Calculated properties

formula  symmetry  case  theory  result
hexagonal CoGa2Al6  P-62m  -  PBEsol+DMFT  largest lasting moment of a d shell in the paramagnet 0.047 μB; largest instantaneous moment of a d shell 1.290 μB; mass enhancement of the quasiparticles 1.051
monoclinic TiTaSi2  P2/m  -  PBEsol+DMFT  largest lasting moment of a d shell in the paramagnet 0.168 μB; largest instantaneous moment of a d shell 1.615 μB; mass enhancement of the quasiparticles 1.081
orthorhombic SrPd2Pt2Ag  Imm2  -  PBEsol+DMFT  largest lasting moment of a d shell in the paramagnet 0.035 μB; largest instantaneous moment of a d shell 0.665 μB; mass enhancement of the quasiparticles 1.029
TiPtAl2  P4/mmm  -  PBEsol+DMFT  largest lasting moment of a d shell in the paramagnet 0.160 μB; largest instantaneous moment of a d shell 1.630 μB; mass enhancement of the quasiparticles 1.134
tetragonal FeCo2Sb  I4/mmm  -1.5% biaxial strain in the (001) plane  PBEsol+DMFT  largest lasting moment of a d shell in the paramagnet 2.315 μB; largest instantaneous moment of a d shell 2.567 μB
tetragonal Ba2RuCuN  P4/mmm  -  PBEsol+DMFT  largest lasting moment of a d shell in the paramagnet 0.154 μB; largest instantaneous moment of a d shell 1.439 μB; mass enhancement of the quasiparticles 1.117
cubic LiNbIrIn  F-43m  -  PBEsol+DMFT  largest lasting moment of a d shell in the paramagnet 0.000 μB; largest instantaneous moment of a d shell 1.733 μB
orthorhombic MnSn4  Fmmm  -  PBEsol+DMFT  largest lasting moment of a d shell in the paramagnet 2.480 μB; largest instantaneous moment of a d shell 2.868 μB